First-principles data

According to r2SCAN meta-GGA, the (203) surface of Ti4MnRu3 in P4/mmm has a surface energy of 2.8 J/m². According to r2SCAN meta-GGA, the (10-1) surface of Mg4TiN4 in P-1 has a surface energy of 1.4 J/m². At the r²SCAN+rVV10 level, the (001) surface of BaSrSb3 in Pnna shows a surface energy of 0.6 J/m². At the r2SCAN meta-GGA level, the (101) surface of ZrFeSi in Pnma shows a surface energy of 2.2 J/m².